We ran HSE06 on r2SCAN geometries on an In atom (with a share of the trapped electrons; neighbours O at 1.99, 2.20 and 2.21 Å; nearest metal Zn at 2.53 Å; 4.02 Å from the defect) at interstitial H (charge -1; as a hydroxyl; nearest metals Zn at 2.1 Å, Ga at 2.3 Å, Ga at 2.5 Å, In at 2.9 Å and In at 3.2 Å) in a-InGaZnO$_4$ model prepared by cooling at 270 K/ps (remark: such values missed their lab check, which had only other elements; a learned potential made the glass; metals trap two of the electrons, and in HSE06 such forms are almost never as stable as charge +1; includes a lasting rearrangement of the glass; the sign means little, as η is near 1) and found that its ¹¹⁵In C_Q is -387 MHz and its EFG asymmetry parameter η is 0.99.